First-principles data

Task: estimate the DFT-HSE06 result for the H_i defect in tetragonal Ga2 Se1 Si1 in I-42d, No. 122.
Answer: (+/-) CTL above the VBM 1.16 eV and (+/-) CTL below the CBM 0.60 eV

Q: What does DFT-HSE06 give for the Li_Zn defect in orthorhombic ordered Mg0.5Zn0.5O in Pmc21, No. 26 (remark: further charges may be stable)?
A: The (+/0) CTL above the VBM is 0.31 eV, the (+/0) CTL below the CBM is 3.55 eV, the (0/-) CTL above the VBM is 0.73 eV and the (0/-) CTL below the CBM is 3.12 eV.

Task: estimate the DFT-HSE06 result for the V_O defect in orthorhombic lithium metagermanate (Li2GeO3) in Cmc21, No. 36 (site 8b at 0.15 0.18 0.4) (remark: further charges may be stable).
Answer: (2+/0) CTL above the VBM 2.22 eV and (2+/0) CTL below the CBM 3.45 eV

Q: What does DFT-HSE06 give for the P_Si defect in monoclinic Ag1 Ge1 P3 Si1 in Cm, No. 8?
A: The (0/-) CTL above the VBM is 0.04 eV and the (0/-) CTL below the CBM is 0.27 eV.

Task: estimate the DD-RSH-CAM result for the H_i defect in hexagonal Bi2 Ge3 O9 in P63/m, No. 176.
Answer: (+/-) CTL above the VBM 4.53 eV and (+/-) CTL below the CBM 1.37 eV

Task: estimate the DFT-HSE06 result for the V_O defect in monoclinic Ba1 O10 Sc2 Si3 in P21/m, No. 11 (site 4f at 0.46 0.14 0.17) (remark: further charges may be stable).
Answer: (2+/0) CTL above the VBM 3.79 eV and (2+/0) CTL below the CBM 3.05 eV

Q: What does DFT-HSE06 give for the H_i defect in tetragonal Hg1 Mg1 P4 Si2 in I-4, No. 82?
A: The (+/-) CTL above the VBM is 1.60 eV and the (+/-) CTL below the CBM is 0.60 eV.

Q: What does r²SCAN+rVV10 with HSE06 band edges give for the S_i defect in monoclinic Bi1 S3 Sc1 in P21/m, No. 11 (remark: further charges may be stable)?
A: The (2+/0) CTL above the VBM is 0.49 eV, the (2+/0) CTL below the CBM is 1.33 eV, the (0/2-) CTL above the VBM is 1.28 eV and the (0/2-) CTL below the CBM is 0.53 eV.